Formula & Space group & Functional & Result \\
\hline
Ta10MoW & P-1, triclinic & r²SCAN-L & density of states N(E) averaged over approximately EF ± 0.4 eV 1.113 states/eV per atom \\
Ca2Hf3ZrIr4 & C222, orthorhombic & DFT-LDA & density of states N(E) averaged over approximately EF ± 0.4 eV 0.621 states/eV per atom \\
Hf3InN4 & Pm-3m, cubic & GGA-PBEsol & density of states N(E) averaged over approximately EF ± 0.4 eV 0.271 states/eV per atom; Hill shear modulus 120.8 GPa; E_Hill 310.7 GPa; highest phonon frequency at q = 0 for the cell used in the calculation 473.9 cm^-1; mixing energy relative to HfN and InN in the Fm-3m structure 141.8 meV per atom; Poisson's ratio (Hill) 0.286 \\
Nb5Mn & P4/mmm, tetragonal & optB88-vdW & density of states N(E) averaged over approximately EF ± 0.4 eV 1.029 states/eV per atom \\